Computed values

formula, space group, method, density [g/cm3], energy above the lowest-energy combination of other phases [meV per atom], cohesive energy (E_coh) [eV atom⁻¹]
MgAl10N2O19, C2/m, r2SCAN+rVV10, 3.35, 133, 5.97
InSbSi2Te6, R3, r2SCAN+rVV10, 5.54, -2, 3.23